* AuCuSn8(100) surface [C222, #21], 6.7 Å film: revPBE density of states within about 0.2 eV of the Fermi level 0.385 states/eV per atom
* CaMnSn(100) surface [P4/nmm, #129], 4.4 Å film: DFT-PBEsol (remark: not the ground state) mean distance to the nearest neighbour 2.766 Å, distance between the film's outermost nuclei 2.204 Å, shortest distance between two atoms 2.666 Å
* CoNi3Si8 [Pmmm], neutral C interstitial, 24-atom cell: DFT-PBEsol density of states within about 0.4 eV of the Fermi level 0.233 states/eV per atom
* Mg2Sc(10-10) surface [P63/mmc, #194], 11.1 Å film: DFT-r2SCAN density of states within about 0.2 eV of the Fermi level 1.124 states/eV per atom